First-principles data

crystal, space group, case, functional, remark, result
Ni5Al3, Cmmm, "jump of one host Ni atom into a neighboring Ni vacancy, 2.47 Å jump with fractional vector 0.25, 0.25, 0, from the 2a Ni site to the 4e Ni site, with the a axis shorter than b", RPBE, not checked against measurements, energy barrier 1.08 eV; energy barrier of the reverse jump 0.87 eV
Ta, Im-3m, "jump of one solute Ga atom into a neighboring Ta vacancy, 2.86 Å jump with fractional vector 0.5, 0.5, 0.5", PBEsol, not checked against measurements, energy barrier 0.52 eV
ZrSi2, Cmcm, "jump of one host Si atom into a neighboring Si vacancy, 3.48 Å jump with fractional vector -0.5, 0.2, 0, from the 4c Si site whose nearest neighbor is Si at 2.39 Å to the 4c Si site whose nearest neighbor is Si at 2.60 Å", r2SCAN, not checked against measurements, energy barrier 1.14 eV; energy barrier of the reverse jump 1.59 eV
Nb, Im-3m, "jump of one solute Fe atom into a neighboring Nb vacancy, 2.86 Å jump with fractional vector 0.5, 0.5, 0.5", PBEsol, not checked against measurements, energy barrier 1.05 eV
iridium, Fm-3m, "hop of a single Ga impurity into an adjacent Ir vacancy, 2.72 Å hop along (0, 0.5, 0.5) in fractional coordinates", r2SCAN, not checked against measurements, energy barrier 0.34 eV
ruthenium, P63/mmc, "hop of a single Zr impurity into an adjacent Ru vacancy, 2.7 Å hop along (1, 1, 0) in fractional coordinates", RPBE, not checked against measurements, energy barrier 0.83 eV
Zr3Al, Pm-3m, "migration of a lattice Zr atom into a neighboring V_Zr site, 3.1 Å hop along (0.5, 0, 0.5) in fractional coordinates", PBEsol, not checked against measurements, energy barrier 1.03 eV
tungsten, Im-3m, "hop of a single Cu impurity into an adjacent W vacancy, 2.74 Å hop along (0.5, 0.5, 0.5) in fractional coordinates", RPBE, not checked against measurements, energy barrier 0.47 eV
ZrAl, Cmcm, "jump of one host Al atom into a neighboring Al vacancy, 3.37 Å jump with fractional vector 1, 0, 0", RPBE, not checked against measurements; not relaxed in its magnetic state, energy barrier 1.92 eV
gold, Fm-3m, "hop of a single Rh impurity into an adjacent Au vacancy, 2.92 Å hop along (0, 0.5, 0.5) in fractional coordinates", PBEsol, not checked against measurements; may depend on the cell's size, energy barrier 1.37 eV
copper, Fm-3m, "hop of a single Mn impurity into an adjacent Cu vacancy, 2.53 Å hop along (0, 0.5, 0.5) in fractional coordinates", RPBE, not checked against measurements, energy barrier 0.53 eV